DFT results

We ran r2SCAN+rVV10 on the etch step (*Ge)2(*GeH)GeH + H2(g) → (*Ge)(*GeH)GeH2 + *GeH (H2 breaking the Ge-Ge back bond) on germanium (100) surface in the 2×1 reconstruction with one hydrogen atom at each end of every dimer (1.28 nm² surface cell) and found that its ΔZPE‡ (relative to the adsorbed state) is 0.00 eV, its change in zero-point energy from the separated reactants to the transition state is 0.03 eV, its ZPE correction to the reactant adsorption energy is 0.04 eV and its ZPE correction to the reaction energy (separated reactants → product) is 0.13 eV.
When the reaction SiH3* → SiH2* + H* (decomposition of an adsorbed fragment; the group's H moves to a surface Si atom that is three or more bonds from its site, and its Si atom bonds to a surface Ge atom that is two bonds from its site) at the two atoms of one dimer (Si-SiH3 and Si-H) on otherwise clean Si(001)-2×1 with one Ge atom replacing the atom at the nearest equivalent top site not bonded to the site (2.36 nm² surface cell) is calculated with r2SCAN+rVV10 (remark: a structure isn't fully relaxed), the zero-point energy correction to the activation energy is -0.11 eV.